Computed values

crystal & symmetry & system & functional & remark & result \\
\hline
ordered W0.75Mo0.25S1.75Te0.25 & - & atomically thin sheet, in-plane ε_xx = ε_yy = +1.2% & r2SCAN & doubtful & EA 3.94 eV \\
tetragonal ordered Mn3In0.5Ga0.5N & P4/mmm & (001)-plane biaxial strain: -4.5%, cell clamped out of plane & PBEsol & - & net magnetization 0.61 μB/atom \\
trigonal ordered In0.5Al0.5Sb & P3m1 & - & r2SCAN & - & frequency of the lowest Γ-point optical mode (negative values denote imaginary frequencies) 40.00 1/cm \\
rhombohedral Sb2Se2Te & R3m & (0001) plane strained biaxially by +1.5% & PBE+D3(BJ) & - & strain energy per atom 3.163 meV per atom; mean biaxial stress (tension positive) 1.215 GPa \\
tetragonal TiV4Si3 & I4/mcm & (001) plane strained biaxially by -2.4% & r2SCAN & - & a-axis length 9.279 angstrom; cell length c 4.776 angstrom; ρ_calc 5.425 g/cm³; average nearest-neighbor distance 2.425 angstrom; d_min(Si–first shell) 2.388 angstrom; longest center-to-vertex distance in the Si coordination polyhedron 2.740 angstrom \\
rhombohedral ordered In0.25Ga0.5Al0.25Sb & R3m & - & PBEsol & - & calculated VBM–CBM gap 0.00 eV \\
orthorhombic SnSi2O6 & C222 & P = 2 GPa & CHGNet 0.3.0 (machine-learned potential) & - & volume 16.4 Å³ per atom \\
rhombohedral Sc2YAlO6 & R3 & - & PBE & doubtful & electron effective mass 1.81 m₀ \\